Computed values

crystal & system & functional & remark & result \\
\hline
α-cristobalite SiO2(101) with 4.9 single silanols per nm² & C atom (in a molecule with no bond to the surface; bonded to O and 2 C; one of 4 alike) of intact adsorbed Pd(acac)2, coverage 0.61 per nm² & HSE06 ΔSCF on r2SCAN+rVV10 geometries & its lab check passed, but had no case like this & core-level C 1s binding energy (from the vacuum level of the adsorbate-free surface, calibrated to one measured line) 292.93 eV \\
beta-Si$_3$N$_4$ (0001) (clean surface) & C atom (in C5HF6O2; bonded to O and 2 C, and to N of the surface; one of 2 alike) of reacted hexafluoroacetylacetone (enol) (split into C5HF6O2 (on N and Si) and H (on N)), adsorbed at a surface density of 0.67 × 10¹⁴ per cm² & HSE06 ΔSCF on r2SCAN+rVV10 geometries & its lab check passed, but had no case like this; the surface is metastable, as it has a lower form; other products may be lower & core-level C 1s binding energy (from the vacuum level of the adsorbate-free surface, calibrated to one measured line) 293.85 eV \\
hydroxylated monoclinic ZrO2(-111), with 4.5 bridging OH per nm² & C atom (bonded to 3 H and C; one of 4 alike) of intact adsorbed SiH3(NiPr2), coverage 0.75 per nm² & r2SCAN ΔSCF on r2SCAN+rVV10 geometries & its lab check passed, but had no case like this; a bond of the surface opens & core-level C 1s binding energy (from the vacuum level of the adsorbate-free surface, calibrated to one measured line) 289.01 eV \\
AlN(0001), with three F for every four top Al atoms & C atom (bonded to O, and to Al of the surface) of intact adsorbed CO, coverage 1.00 per nm² & r2SCAN ΔSCF on r2SCAN+rVV10 geometries & its lab check passed, but had no case like this; the slab has an unscreened polarization field; the slab's own field lowers the top's lines by roughly 0.55 eV against the substrate's; a bond of the surface opens; less sure, as electrons probably drifted into a level that the hole pulls down & core-level C 1s binding energy (from the vacuum level of the adsorbate-free surface, calibrated to one measured line) 295.35 eV \\
aminated m-HfO$_2$(001) with 3.8 bridging NH$_2$/nm² and 3.8 bridging OH/nm² & C atom (in C7H5CoO2; bonded to O and Co) of reacted CoCp(CO)2 (turned into C7H7CoNO2 (with NH2 from the slab, on Hf)), adsorbed at a surface density of 0.95 × 10¹⁴ per cm² & HSE06 ΔSCF on r2SCAN+rVV10 geometries & its lab check passed, but had no case like this; the surface is metastable, as it has a lower form; other products may be lower; less sure, as electrons probably drifted into a level that the hole pulls down & core-level C 1s binding energy (from the vacuum level of the adsorbate-free surface, calibrated to one measured line) 290.98 eV \\
bare RuAl(110) & C atom (bonded to 2 C, and to Ru of the surface) of intact adsorbed dicobalt hexacarbonyl tert-butylacetylene, coverage 1.00 per nm² & PBEsol ΔSCF on r2SCAN+rVV10 geometries & its lab check passed, but had no case like this; partly dissociated, with a bond stretched by over 18%; at best metastable, as a reacted form is lower & core-level C 1s binding energy (from the Fermi level, calibrated to one measured line) 283.95 eV \\
F–Si(100)(2×1) with one Si–F bond per dimer atom & C atom (in C4F5; bonded to 2 F and C; C-F 1.30 to 1.31 Å, C-C 1.34 Å) of reacted hexafluorobutadiene (split into C4F5 (on Si) and F (on Si)), adsorbed at a surface density of 0.85 × 10¹⁴ per cm² & r2SCAN ΔSCF on r2SCAN+rVV10 geometries & its lab check passed, but had no case like this; other products may be lower; less sure, as electrons probably drifted into a level that the hole pulls down & core-level C 1s binding energy (from the vacuum level of the adsorbate-free surface, calibrated to one measured line) 295.22 eV \\
a-Si$_2$N$_2$O terminated by NH$_2$ (1.7 nm⁻²), OH (3.4 nm⁻²) and NH (3.4 nm⁻²) & C atom (bonded to O and 2 C, and to N of the surface) of intact adsorbed hexafluoroacetylacetone (enol), adsorbed at a surface density of 0.85 × 10¹⁴ per cm² & PBEsol ΔSCF on r2SCAN+rVV10 geometries & its lab check passed, but had no case like this; one small patch, and a learned potential made the glass; the surface is metastable, as it has a lower form; at best metastable, as a reacted form is lower & core-level C 1s binding energy (from the vacuum level of the adsorbate-free surface, calibrated to one measured line) 293.43 eV \\
clean TiN(100) surface & C atom (in C2H6In; bonded to 3 H and In; one of 2 alike) of the adsorbed product of the step InMe3 → InMe2* + Me*, adsorbed at a surface density of 0.86 × 10¹⁴ per cm² & PBEsol ΔSCF on r2SCAN+rVV10 geometries & its lab check passed, but had no case like this; the product may have lower forms & core-level C 1s binding energy (from the Fermi level, calibrated to one measured line) 283.78 eV \\
am-InGaZnO$_4$ with a surface OH concentration of 6.9 per nm² & C atom (in a molecule with no bond to the surface; bonded to O and Mo; one of 6 alike) of intact adsorbed Mo(CO)6, adsorbed at a surface density of 0.86 × 10¹⁴ per cm² & r2SCAN ΔSCF on r2SCAN+rVV10 geometries & its lab check passed, but had no case like this; one small patch, and a learned potential made the glass; the surface is metastable, as it has a lower form & core-level C 1s binding energy (from the vacuum level of the adsorbate-free surface, calibrated to one measured line) 292.21 eV \\
amorphous Ta2O5 with 4.7 OH per nm² & C atom (in C2H6AlO; bonded to 3 H and C) of the adsorbed product of the step O-AlEt2* + H2O → O-AlEt(OH)* + C2H6 (earlier: AlEt3 monomer binds at O-H and loses Et as C2H6), coverage 0.79 per nm² & PBEsol ΔSCF on r2SCAN+rVV10 geometries & its lab check passed, but had no case like this; one small patch, and a learned potential made the glass; the surface is metastable, as it has a lower form; the product may have lower forms & core-level C 1s binding energy (from the vacuum level of the adsorbate-free surface, calibrated to one measured line) 289.12 eV \\
bare W(110) & C atom (in C8H21N2Si; bonded to 2 H, N and C; C-N 1.46 Å, C-C 1.52 Å; one of 2 alike) of reacted SiH2(NEt2)2 (split into C8H21N2Si (on W) and H (on W)), coverage 0.67 per nm² & r2SCAN ΔSCF on r2SCAN+rVV10 geometries & its lab check passed, but had no case like this; other products may be lower; the hole is probably overscreened in this small cell; a charge-transfer final state, so the main line may lie higher & core-level C 1s binding energy (from the Fermi level, calibrated to one measured line) 285.99 eV \\